DFT results

the anti-anatase-type Mo2N(001)/Ag(111) interface was studied in r²SCAN+rVV10, where its W_sep equals 2.22 J m⁻², its adhesion work (no more than twice the surface energy of the metal) equals 2.22 J m⁻², its equilibrium contact angle equals 38 deg and its interfacial separation equals 2.39 Å.